wurtzite GaN (P63mc), Ca on Ga's site next to Ge on Ga's site, charge +1, spin 1/2, about C1 symmetry, nucleus: Ca with 4 N at 2.19 to 2.27 Å, part of the defect, 2.25 Å from the atom with the most spin / DD-PBE0 on HSE06 geometries / eQV_zz/h for ⁴³Ca: -2.80 MHz / net spin within the atom's Voronoi cell: 0.041 electrons
α-Al₂O₃, (Hf_Al + Ca_Al) complex, charge +2, spin 1, about C1 symmetry, nucleus: Ca with 6 O at 2.06 to 2.38 Å, part of the defect, 4.13 Å from the atom with the most spin / HSE / eQV_zz/h for ⁴³Ca: 4.59 MHz / nuclear quadrupole coupling asymmetry η: 0.86 / net spin within the atom's Voronoi cell: 0.030 electrons / s-projected spin magnetization within the atom's PAW sphere: 0.008 electrons / PAW-sphere p spin population of the atom: 0.010 electrons / d-orbital spin population in the atom's PAW sphere: 0.018 electrons
monoclinic HfO₂ (No. 14), (Ta_Hf + Ca_Hf) complex, charge -2, spin 1/2, about C1 symmetry, nucleus: Ca with 7 O at 2.21 to 2.42 Å, part of the defect, 3.28 Å from the atom with the most spin / DD-PBE0 on HSE06 geometries / eQV_zz/h for ⁴³Ca: -1.54 MHz / net spin within the atom's Voronoi cell: 0.001 electrons
4H-SiC, point defect Ca_Si, 4H polytype, charge -1, spin 1/2, on the quasi-cubic site of Si, about Cs symmetry, nucleus: Ca with 5 C at 2.23 to 2.95 Å, part of the defect, 2.23 Å from the atom with the most spin / DD-PBE0 on HSE06 geometries / eQV_zz/h for ⁴³Ca: -2.93 MHz / net spin within the atom's Voronoi cell: 0.067 electrons
AlN, (Si_Al + Ca_Al) complex, charge +1, spin 1/2, about C1 symmetry, nucleus: Ca with 5 N at 2.17 to 2.88 Å, part of the defect, 2.22 Å from the atom with the most spin / r2SCAN on HSE06 geometries / eQV_zz/h for ⁴³Ca: -2.95 MHz / net spin within the atom's Voronoi cell: 0.047 electrons